Simulation summary

hexagonal hafnium thallium carbide Hf4Tl3C2 (space group P-6m2), (0001) surface plane / DFT (r2SCAN) / electron work function: 4.34 eV
VO(AsO4) (space group P4/n) / r2SCAN+rVV10 / formation energy from the elements: -1.91 eV/atom
trigonal Co2Ir intermetallic (space group P-3m1) / DFT (r2SCAN) / rigidity modulus: 132 GPa / Young's modulus: 334 GPa
sarcopside-type Ni3(PO4)2 (space group P21/c), (101) surface / r2SCAN+U / surface formation energy: 0.78 J m⁻²